Simulation summary

- BiS₂ (C2/m): r²SCAN's bands fitted to HSE06's (with spin-orbit coupling) band gap of the bands used, in HSE06 with spin-orbit coupling 1.23 eV
- Cu₄SnP₁₀ (R3m), temperature: 600, bands: hse06, carriers: electrons, doping: 19: r²SCAN's bands fitted to HSE06's (with spin-orbit coupling) band gap of the bands used, in HSE06 with spin-orbit coupling 1.07 eV